NbMoF6 [Fm-3m, #225] | PBEsol+DMFT | highest long-lived on-site d-electron moment in the paramagnetic (PM) phase: 2.850 μ_B | max. instantaneous d moment: 2.932 μ_B
GeH3BCl5AsSi [P21/m, #11], external pressure of 1 GPa | HSE06+D3(BJ) (remark: doubtful) | hole conductivity effective mass (directional harmonic mean): 1.599 m_e